Calculations on a Si dangling bond (backed by two Si and one O) with P in place of the Si near the interface of HfO2 on Si(001) (0.6 Å into the Si from interface 2, the lower (001) face of Si against HfO2) with DFT (r2SCAN) (remark: one site in one model; not checked against measurements) yield a passivation reaction energy (negative if exothermic) exchanging atoms with black P and Si (Fermi level at mid-gap of Si) of -0.38 eV. With HISS, we obtain for a Si dangling bond (backed by three N) with P in place of the Si near the interface of SiO2 on Si3N4 (6.8 Å into the amorphous Si3N4 from interface 1) (remark: one site in one model; not checked against measurements) a passivation reaction energy (negative if exothermic) exchanging atoms with black P and Si (Fermi level at mid-gap of amorphous Si3N4) of 2.16 eV.